Simulation summary

ZnAl2SnN4(110) surface (space group No. 7)
functional: r²SCAN
remark: may be polar
surface energy per unit area: 2.1 J/m2

KBa2SiO4F (space group I4/mcm), (112) surface
functional: r²SCAN
remark: may be polar
surface energy per unit area: 1.1 J/m2

Mn2GaAlSi2 (space group No. 99)
functional: HSEsol
remark: without LO-TO splitting
ω_max(Γ): 523 cm⁻¹

AuScS2 (space group R-3m), temperature: 600, bands: hse06, carriers: holes, doping: 19
functional: strained cells' stresses (r2SCAN)
longitudinal modulus used as AMSET input: 96 GPa